Calculated properties

| compound | case | method | remark | net s spin on the atom (in its PAW sphere) [electrons] | net p spin on the atom (in its PAW sphere) [electrons] |
|---|---|---|---|---|---|
| amorphous mixed oxide of indium, gallium and zinc in the atomic proportions 2:3:1 | O atom (neighbours Ga at 1.86 Å (which has 4 O), In at 2.10 Å (4 O), In at 2.27 Å (6 O); 3.09 Å from the defect) at an O vacancy with one H 3.0 Å away (charge 0; as H on metal; the missing O was bonded to 2 In, 1 Ga and 1 Zn; the metals nearest to the vacant site are In at 1.9 Å, In at 2.0 Å, In at 2.6 Å, In at 2.9 Å and In at 3.4 Å) | HSE06 on r2SCAN geometries | a learned potential made the glass; the structure isn't a minimum in HSE06; this form is never the stable one in HSE06 | 0.009 | 0.085 |
| amorphous InGaZnO4 (cooled at 270 K/ps) | O atom (neighbours Ga at 1.84 Å (which has 2 O), Ga at 1.94 Å (5 O), In at 2.18 Å (6 O); 2.68 Å from the defect) at an O vacancy holding one H (charge 0; as H on metal; the missing O was bonded to 1 In, 1 Ga and 1 Zn; nearest metals Ga at 1.3 Å, Zn at 2.2 Å, In at 2.3 Å, In at 3.1 Å and Ga at 3.5 Å) | DFT (r2SCAN) | a learned potential made the glass; it may ionize in a larger cell; this form is never the stable one in HSE06 | 0.005 | 0.060 |
| amorphous mixed oxide of indium, gallium and zinc in the atomic proportions 1:1:2 | O atom (neighbours Ga at 1.82 Å (which has 3 O), Zn at 1.96 Å (4 O), In at 2.02 Å (4 O); 2.8 Å from the defect) at an O vacancy with one H 2.2 Å away (charge 0; as H on metal; the missing O was bonded to 2 Ga and 1 Zn; the metals nearest to the vacant site are Ga at 1.9 Å, Zn at 2.5 Å, Ga at 2.7 Å, Zn at 3.1 Å and Zn at 3.2 Å) | LAK on r2SCAN geometries | a learned potential made the glass; this form is never the stable one in HSE06 | 0.005 | 0.053 |